Simulation summary

Task: estimate the r2SCAN meta-GGA result for Al3BP3As (0 1 0) (Pmm2, no. 25) (9.3 Å thick film).
Answer: surface energy 0.9 J/m2

Task: estimate the DFT (PBEsol) result for MgLaPdSi2 (1 0 0) (I-4m2, no. 119) (6.3 Å thick film).
Answer: surface energy 1.5 J/m2

Q: What does DFT-LDA give for Ni3CuSn3 (0 1 0) (Cm, no. 8) (4.0 Å thick film) (remark: doubtful: it includes the strain energy of another functional's geometry)?
A: The surface energy is 1.3 J/m2.

Task: estimate the r2SCAN+SOC result for NaCa3Bi2H (1 0 0) (Immm, no. 71) (11.5 Å thick film).
Answer: surface energy 0.9 J/m2

Task: estimate the SCAN+rVV10 result for the (100) surface of ZrPd2Au (I4/mmm) (6.0 Å film) (remark: doubtful: it includes the strain energy of another functional's geometry).
Answer: surface energy 2.3 J/m2

Q: What does HSE06 hybrid DFT give for HfPd4In3 (1 0 0) (I4/mmm, no. 139) (11.6 Å thick film) (remark: doubtful: it includes the strain energy of another functional's geometry)?
A: The surface energy is 1.1 J/m2.

Q: What does r2SCAN meta-GGA give for Ba4SrAu (0 1 0) (P2_1/m, no. 11) (16.7 Å thick film)?
A: The surface energy is 0.3 J/m2.

Task: estimate the DFT (PBEsol) result for La2PdAgGe2 (11-20) (P-6m2, no. 187) (6.6 Å thick film).
Answer: surface energy 1.3 J/m2